Computed values

[HSE06 ΔSCF on r2SCAN+rVV10 geometries] amorphous SiO2 with 2.1 OSiMe3 and 2.1 OH per nm², Hf atom (bonded to 4 I, and to 2 O of the surface) of intact adsorbed HfI4, coverage 0.69 per nm² (remark: its lab check passed, but had no case like this; one small patch, and a learned potential made the glass; the surface is metastable, as it has a lower form; its calibration, in a metal, may not carry over; less sure for a transition metal in a compound): Hf 4f7/2 BE (vs. E_vac of the adsorbate-free surface, one-point calibration to experiment) = 21.76 eV
[HSE06 on r2SCAN geometries] amorphous Ga-Zn-O with Ga:Zn = 1:1, Ga atom (bonded to 4 O at 1.84 to 1.89 Å), pristine structure from quench run 6 (remark: such values missed their lab check; a learned potential made the glass; the sign means little, as η is near 1): nuclear quadrupole coupling constant C_Q of ⁷¹Ga = 12.5 MHz
[r2SCAN+rVV10] a free-standing (-111) film of 6 cation layers cut from monoclinic (P21/c) Hf0.5Zr0.5O2, Hf and Zr in alternate planes, with 2 H2O taken up on each face, doped with 2 Y for Hf and 1 O vacancy per 44 Å² cell, dopants in the middle layers (remark: not checked against measurements; sensitive to the arrangement of H): mean change on doping in the bond vectors of cation layer 1, counted from the face with the higher vacuum level before doping = 0.07 Å, mean change on doping in the bond vectors of cation layer 2, counted from the face with the higher vacuum level before doping = 0.13 Å, mean change on doping in the bond vectors of cation layer 3, counted from the face with the higher vacuum level before doping = 0.34 Å, mean change on doping in the bond vectors of cation layer 4, counted from the face with the higher vacuum level before doping = 0.27 Å, mean change on doping in the bond vectors of cation layer 5, counted from the face with the higher vacuum level before doping = 0.03 Å, mean change on doping in the bond vectors of cation layer 6, counted from the face with the higher vacuum level before doping = 0.01 Å
[PBEsol ΔSCF on r2SCAN+rVV10 geometries] hydroxylated monoclinic ZrO2(-111), with 4.5 bridging OH per nm², surface Zr atom (bonded to 6 O, and to C of the adsorbate; 1.2 Å below the adsorbate-free surface's top heavy atom) beside intact adsorbed MgCp2, coverage 0.75 per nm² (remark: its lab check passed, but had no case like this; partly dissociated, with a bond stretched by over 18%; its calibration, in a metal, may not carry over; a bond of the surface opens; less sure, as electrons probably drifted into a level that the hole pulls down; less sure for a transition metal in a compound): Zr 3d5/2 BE (vs. E_vac of the adsorbate-free surface, one-point calibration to experiment) = 185.89 eV
[HSE06 hybrid DFT] interstitial-type O defect near the boundary of non-crystalline La2O3 on non-crystalline SiO2, distance to interface 1 = 3.2 Å, in a-La2O3, local coordination 4 La + 1 O at q = +2, 4 La at q = -2 (remark: one site in one model; includes a wider rearrangement of the stack; the defect moves or rebonds away from this site; not converged with the cell's size; this method missed its lab check): effective correlation energy U_eff at charge state +1 = -1.03 eV
[PBEsol on r2SCAN geometries] Ta2AlC (space group P6_3/mmc, hexagonal), Si-for-Ta substitution (Si_Ta) (remark: not checked against measurements): dissolution energy of Si with elemental bulk Si and Ta as reference states = 3.47 eV
[r2SCAN with HSE06 band edges] InAl7N8 (space group Cm), Re on In's site, an ordered alloy: lowest stable charge state = -1 e
[r2SCAN meta-GGA] alpha-Al2O3, F–Y complex (F_O–Y_Al), net charge -1 e (remark: such values missed their lab check): initial-state ΔE_B(O 1s) w.r.t. perfect crystal (one atom at r = 3.1 Å from defect center, 2nd highest value of 3 site types at this r) = -0.48 eV, initial-state O 1s ΔBE referenced to the defect-free host (1 atom, distance to defect center 3.1 Å, algebraic maximum over 3 nonequivalent sites at that distance) = -0.31 eV, O 1s binding energy shift from the defect-free crystal in the initial-state approximation, for one atom 3.2 Å from the defect centre (lower value of 2 site types at this distance) = -0.92 eV, initial-state ΔE_B(O 1s) w.r.t. perfect crystal (one atom at r = 3.2 Å from defect center, higher-valued of 2 site types at this r) = -0.49 eV, initial-state O 1s BE shift vs. pristine bulk (one atom, 3.4 Å from defect center) = -0.74 eV